compound & space group & case & functional & remark & result \\
\hline
gaseous NiO⁺ & - & quartet, cation of: nickel monoxide & PBE0-D3(BJ)//ωB97X-D3(BJ) & the doublet is spin-contaminated, so the true gap may differ much & doublet–quartet electronic energy gap (E_D − E_Q) 0.41 eV \\
β-Si₃N₄(0001) terminated by 6.0 OH and 6.0 NH per nm², after substitution of 4.0 OH per nm² by F & - & reaction OH(surface) + 1/2 F2(g) → F(surface) + 1/2 O2(g) + 1/2 H2(g), 1.50 nm² surface cell & RPBE//r2SCAN+rVV10 & not checked against measurements; the starting surface has a lower form & mean energy change of the reaction on going from zero to this coverage -0.81 eV \\
gas-phase silyl group transfer between AlCl₃ and SiH₄ producing Al(SiH₃)Cl₂ and HCl & - & - & ωB97M-V//ωB97X-D3(BJ) & not checked against measurements & Δ‡H at 298 K (singlet PES, referenced to separated reactants) 165.4 kJ mol⁻¹ \\
4H-SiC & P63mc & Ti on Si's site next to interstitial H, 4H polytype, charge -1, Cs symmetry & RPBE at r2SCAN's lattice & - & d(H–Ti) at the defect 1.759 Å \\
single gas-phase pair of neutral N and Y atoms & - & state: lowest found, energy reference: free atoms & scalar-relativistic LDA & not checked against measurements & interaction energy at a separation of 1 Å 35.54 eV; interaction energy at a separation of 1.1 Å 18.18 eV; interaction energy at a separation of 1.2 Å 7.949 eV; interaction energy at a separation of 1.3 Å 1.830 eV; interaction energy at a separation of 1.4 Å -1.858 eV; interaction energy at a separation of 1.5 Å -4.031 eV \\
reaction Ti(CH3CH(CH3)O)2(NH3)* → Ti(CH3CH(CH3)OH)(CH3CH(CH3)O)(NH2)* on N/Ti-terminated TiN(100) & - & - & rev-vdW-DF2 & this method missed its lab check & forward activation barrier from the adsorbed reactant 1.05 eV \\
amorphous InGaZnO_x (In/Ga/Zn molar ratio 1/1/4) & - & O atom (bonded to 1 In, 1 Ga and 2 Zn at 1.84 to 2.37 Å), quenched sample no. 2, free of defects & HSE06 on r2SCAN geometries & such values missed their lab check; a learned potential made the glass & NQCC C_Q for ¹⁷O 3.27 MHz \\
hydroxylated MgO(111), with 13.1 bridging OH per nm², after adsorbing 2.2 HF per nm² & - & 0.92 nm² cell & r2SCAN+rVV10 & a rebuilt layer, which a real surface needn't reach & mean QTAIM (Bader) atomic charge of added H bonded to 1 O 0.58 e; r(H-O), average bond length for added H atoms bonded to 1 O 0.964 Å \\
gas-phase reaction Mo((CH3)3CN)2Cl2 → Mo(CH3C(CH3)N)((CH3)3CN)Cl2 + CH3 & - & - & RPBE//PBE0-D3(BJ) & not checked against measurements & molar enthalpy of reaction at 298 K 208.9 kJ mol⁻¹ \\
an extra In atom in fluorosilicate glass (SiOF) with 7% F & - & charge +1, Fermi level at mid-gap, mean over cells' lowest sites & PBEsol on r2SCAN geometries & not checked against measurements; the glass is a bond-switching model & solution energy with respect to elemental bulk In 0.55 eV; dissolution energy with respect to a free In atom -2.18 eV \\
cubic Rh & Fm3̄m, no. 225 & randomly placed interstitial N atoms, 5.8 defects per 100 lattice sites & DFT (PBEsol) & - & shortest N–N distance 2.83 Å; minimum N–Rh nearest-neighbor distance 1.93 Å; shortest Rh–Rh distance 2.57 Å \\
O vacancy in amorphous In–Ga–Zn–O with a cation ratio In:Ga:Zn of 3:2:1 & - & realization no. 3 of the 174-atom cell & HISS + transition-state theory with r2SCAN prefactors & a learned potential made the glass; not checked against measurements; corrected for the glass's own relaxation & log10 of the defect diffusivity in cm²/s, charge +2, 100 °C -19.5; log10 of the defect diffusivity in cm²/s, charge +2, 200 °C -15.8; log10 of the defect diffusivity in cm²/s, charge +2, 300 °C -13.4; log10 of the defect diffusivity in cm²/s, charge +2, 400 °C -11.7 \\
cubic ScAl & Pm3̄m, no. 221 & Clᵢ defect, at 1 bar Cl₂, assuming no compound formation & r2SCAN+rVV10 on rescaled r2SCAN geometries & not checked against measurements & log10 of the equilibrium concentration of dissolved Cl in atoms per host atom at 100 °C -14.3; log10 of the equilibrium concentration of dissolved Cl in atoms per host atom at 400 °C -10.0; log10 of the equilibrium concentration of dissolved Cl in atoms per host atom at 800 °C -7.9 \\
gas-phase reaction LaCl2(NEt2) → LaCl2 + NEt2 & - & - & a collision-limit estimate on CCSD(T)//PBE0-D3(BJ) & not checked against measurements & upper bound on log10(k∞/s⁻¹) at 200 °C -21.9; upper bound on log10(k∞/s⁻¹) at 300 °C -14.8; upper bound on log10(k∞/s⁻¹) at 400 °C -9.8 \\
Ru_4 on clean α-MoO₃(010) & - & adsorption only, no surface reaction & HSE06+D3(BJ)//r2SCAN+rVV10 & the same calculation in r2SCAN+rVV10 missed its lab check; an atom lies within the surface; the program warned about an electronic state & energy of the heaped or upright form less the flat-lying form 0.92 eV \\
CHCHCHCHC adsorbed on the Ir (211) facet & - & - & rev-vdW-DF2 & - & net adsorbate charge (Bader partitioning of the electron density) -0.54 e; Δφ on adsorption at 1.09 nm² per adsorbate -0.58 eV; wavenumber of the stiffest harmonic adsorbate mode 3056 cm^-1 \\
Ta3N5 & Cmcm & Y on Ta's site, on the 4c site with 6 N neighbours at a mean 2.08 Å & r2SCAN with HSE06 band edges & a charge may not be stable; less sure for a partly filled d or f shell & (4+/3+) level relative to the valence band maximum 0.18 eV; (4+/3+) level's depth below the conduction band minimum 2.09 eV; (3+/2+) level relative to the valence band maximum 0.36 eV; (3+/2+) level's depth below the conduction band minimum 1.92 eV \\
single gas-phase pair of neutral Ti and Ru atoms & - & screened-to-unscreened ratio of the internuclear potential, for the lowest state found & scalar-relativistic r2SCAN & not checked against measurements; r2SCAN's free Ti atom has a configuration that isn't the lowest in CCSD(T) & φ(r = 0.9 Å) 0.0108; φ(r = 1 Å) 0.00692; φ(r = 1.1 Å) 0.00433; φ(r = 1.2 Å) 0.00255; φ(r = 1.3 Å) 0.00132; φ(r = 1.4 Å) 0.000488 \\
the aqueous cleavage of the In-N bond of In(OH)2(H2O)-NHIn(OH)2(H2O) (a cluster model of InN) by water & - & 3 further explicit waters, in pure water, hydrolysis & ωB97M-V/SMD//B3LYP-D4 & this method missed its lab check; the metal has fewer neighbors than in many solids, so may react far more easily than its film; the metal may hold too few waters; ωB97M-V's barriers on metals are below measured ones; forms with a further bridge, which can be much lower, were left out & electronic part (gas phase) of the Gibbs activation barrier at 25 °C 60.6 kJ mol⁻¹; continuum solvation contribution to the Gibbs energy of activation at 25 °C 0.4 kJ mol⁻¹; ZPE contribution to ΔG‡ at 25 °C -1.2 kJ mol⁻¹; thermal enthalpy contribution to the Gibbs free energy of activation at 25 °C 0.2 kJ mol⁻¹; −TΔS contribution to ΔG‡ at 25 °C -1.5 kJ mol⁻¹ \\
N_O in amorphous In-Ga-Zn-O (In:Ga:Zn = 4:2:3) & - & averaged over sites & DD-PBE0 & a learned potential made the glass; not checked against measurements, and a related check on crystals missed; a single hole may be bound too weakly & (+/0) level's depth below the conduction band minimum 1.15 eV; (0/−) level's depth below the conduction band minimum 1.06 eV; (+/0) level relative to the valence band maximum 1.92 eV; (0/−) level relative to the valence band maximum 2.00 eV \\
Si₄O₅N₂-covered Si(001) & - & Si atom (bonded to 2 O at 1.63 to 1.64 Å, 1 N at 1.72 Å and 1 Si at 2.52 Å; 1.4 Å from the defect's centre; 3.7 Å into the amorphous Si4O5N2 from the interface) at an O vacancy (charge 0; 4.8 Å into the amorphous Si4O5N2 from the interface) in a stack & r2SCAN ΔSCF on HSE06 geometries & atoms' shifts narrowly missed their lab check; one small model of the interface; the frozen core made Si's shifts 12% too large in test molecules; includes this model's interface dipole & Si 2p core-level shift relative to the mean binding energy inside defect-free Si 2.99 eV \\
amorphous In-Ga oxide (In:Ga = 3:1) & - & Ga atom (bonded to 4 O; to 5 O without the defect; 3.23 Å from the defect) at an O vacancy (charge 0; the missing O was bonded to 4 In; nearest metals In at 1.9 Å, In at 2.1 Å, In at 2.3 Å, In at 3.0 Å and Ga at 3.2 Å) & HSE06 on r2SCAN geometries & such values missed their lab check; a learned potential made the glass; it may ionize in a larger cell; the sign means little, as η is near 1 & ⁷¹Ga quadrupolar coupling constant C_Q 14.5 MHz \\
out-diffusion of nitrogen at the stepped (321) surface of molybdenum & - & 1.8 N nm⁻², initial state: lowest-energy site 2.15–4.3 Å deep, final state: lowest-energy site ≤ 2.15 Å deep & rev-vdW-DF2 + harmonic transition-state theory & - & base-10 logarithm of the rate constant in s⁻¹ at 200 °C 3.0; base-10 logarithm of the rate constant in s⁻¹ at 300 °C 4.7; base-10 logarithm of the rate constant in s⁻¹ at 400 °C 5.9 \\
(110)-oriented silicon in which every top surface atom carries one H atom & - & etch step (*Si)SiF3 + HF(g) → *SiH + SiF4(g) (HF breaking the last Si-Si back bond; once the site has reacted with 2 HF), 1.25 nm² surface cell & r2SCAN+rVV10 & - & ZPE correction to the activation energy from the adsorbed state -0.11 eV; zero-point energy correction to the TS energy with respect to the isolated reactants -0.06 eV; zero-point energy correction to the adsorption energy prior to reaction 0.05 eV \\